Simulation summary

[RPA on RPBE's orbitals, for r2SCAN's lowest face] ilmenite-type ZnGeO3 [R-3]: surface energy by the RPA = 0.60 J/m²
[r2SCAN+rVV10] Tl2AgNbS4 [Fddd]: net magnetic moment = 0.00 μB/atom